| compound | case | method | remark | result |
|---|---|---|---|---|
| bare copper (111) substrate | band of the antisymmetric deformation of CH3 bonded to C (2 modes per cell) at the reacting site after the step EtSH → SEt* + H* (EtSH dissociates at a bond to H), cell covering 0.9 square nanometres | rev-vdW-DF2 | such values missed their lab check in r2SCAN+rVV10; the product may have lower forms | intensity-weighted band centre (harmonic) 1420 cm⁻¹ |
| a-SiO₂ with 4.1 surface OH sites per nm² | band of the bend of OH bonded to Si (mixed with the Si-O stretch of OH bonded to Si; one mode per cell) at the reacting site after the step O-H* + O-SiCl3* → (O)2SiCl2* + HCl (earlier: SiCl4 binds at O-H and loses Cl as HCl), cell covering 1.5 square nanometres | PBEsol | such values missed their lab check in r2SCAN+rVV10; one small patch, and a learned potential made the glass; the product may have lower forms | ω_harm 919 cm⁻¹ |
| otherwise H-covered Si(110) | band of the Ge-H stretch of GeH bonded to two Ge and two Si (one mode per cell) at the reacting site after the step GeH3* → GeH* + H2(g) (at two bonded surface atoms (Ge-GeH3 and Ge-H)), 1.3 nm² cell | PBEsol | the product may have lower forms | ω_harm 1980 cm⁻¹ |
| Si0.5Ge0.5(100)-(2×1), with one H on each dimer atom | gain peak (mostly the antisymmetric deformation of CH3 bonded to N) in the infrared difference spectrum (after less before, reacting groups only, field normal to the surface, 20 cm-1 line width) of the step Si-H* + Hf(NMe2)4 → Si-Hf(NMe2)3* + HNMe2, 1.2 nm² cell | r²SCAN+rVV10 | one random arrangement of the alloy; the product may have lower forms | ω_harm 1466 cm⁻¹ |